Calculated properties

cubic Cu [Fm3̄m, no. 225], Cl randomly substituted for Cu, 12.0 defects per 100 lattice sites, static lattice, directionally averaged
functional: LDA + Kubo-Greenwood on PBEsol geometries
remark: the lattice partly rebuilt itself on relaxing; a cell changed shape, which a film might not allow
residual resistivity ρ0: 106 μΩ·cm
specific residual resistivity of the defects ρ0/c: 8.8 μΩ cm per % of sites